Computed values

Cs2BrCl [P4/mmm] / MACE-MPA-0+D3(BJ) (machine-learned potential) / ΔE_mix vs. Pm-3m CsBr and Pm-3m CsCl: 7.739 meV atom⁻¹